Formula, Symmetry, Case, experimental value, Functional, Remark, Result
Ga2AlP3, P63mc, -, -, PBEsol, -, relative energy taking the P3m1 atomic ordering with 33% unlike-species pairs as zero 0.037 meV/atom
SiPb, F-43m, -, -, SevenNet-l3i5 (machine-learned potential), -, G_VRH 14.96 GPa; modulus of elasticity (Hill average) 41.44 GPa; total energy with respect to the I-4m2 structure -93.29 meV/atom; ν_H 0.385; longitudinal sound velocity v_l (polycrystalline) 3.619 km/s; v_t (polycrystal) 1.567 km/s
Cs2PdI2F4, C2/m, -, -, HSE06@PBE, -, computed electronic band gap 1.34 eV
CuCNSe, R3m, lattice fixed to that of CuCNS, -, PBEsol, without LO-TO splitting, highest phonon wavenumber at q = 0 (without LO–TO splitting) 2251 cm-1
Ni3Sn4, C2/m, +0.8% biaxial strain in the (010) plane, -, PBEsol, -, DOS within ~0.2 eV of E_F 0.401 states/eV per atom; E_strained − E_unstrained 1.189 meV/atom; average in-plane stress (tensile positive) 1.380 GPa
TaSbO5, I4mm, P = 20 GPa, -, PBEsol, -, average volume per atom 15.6 Å3/atom
W2ReO9, P-3m1, "biaxially strained by +2.4% in the (0001) plane, cell otherwise fixed", -, PET-MAD-S 1.6 (machine-learned potential), -, E_strained − E_unstrained 23.46 meV/atom; average in-plane stress (tensile positive) 11.06 GPa
NaCl, -, -, "density 2.2 g/cm³ (rock salt, 290 K), a = 5.628 Å (rock salt, native rock salt, trace KCl)", r²SCAN, -, calculated density 2.218 g/cm^3; mean nearest-neighbour distance 2.797 angstrom; a-axis lattice constant 5.593 angstrom; mean distance between the sodium site and the 6 closest atoms 2.797 angstrom
Mg2CdZnO4, P3m1, P3m1 order with 30% unlike pairs, -, r²SCAN, -, calculated density 4.673 g/cm^3; mean nearest-neighbour distance 1.989 angstrom; a-axis lattice constant 3.320 angstrom; lattice parameter c 21.63 angstrom
Cu2PbZrSe4, Pm, -, -, PBEsol, -, formation energy from the elements -0.63 eV/atom
In2GaP3, P3m1, -, -, PBE+D3, -, average volume per atom 24.3 Å3/atom
ZrSe2, -, free-standing 2D crystal, -, LDA, -, lowest Γ-point phonon frequency excluding acoustic modes (imaginary reported as negative) 113.9 cm-1
PtSn4, Ccce, -3% uniaxial strain parallel to [001], -, PBEsol, "doubtful: the k-mesh, or the interpolation on it, may be too coarse", E_strained − E_unstrained 6.379 meV/atom; uniaxial stress (tension positive) -2.901 GPa
Pb2SnTiO6, Fm-3m, P = 4.5 GPa, -, PBEsol, -, a-axis lattice constant 7.928 angstrom; calculated density 9.025 g/cm^3; mean nearest-neighbour distance 2.117 angstrom; shortest Sn nearest-neighbour distance 2.030 angstrom; first-shell Sn bond distance (max.) 2.030 angstrom; dilatation ΔV/V -2.382 %
ordered Si0.5Ge0.5, P-6m2, -, -, CHGNet 0.3.0 (machine-learned potential), -, average volume per atom 22.0 Å3/atom
ordered PbS0.25Se0.25Te0.5, P3m1, -, -, PBE0, -, "computed direct gap E_g,dir 2.072 eV"